{"compound": "tetragonal Pd₂AuIn", "space_group": "P4/mmm", "system": "neutral vacant gold site, 32 atoms per supercell", "method": "DFT-PBEsol", "electronic density of states near the Fermi level (within about 0.4 eV) [states/eV per atom]": 0.269}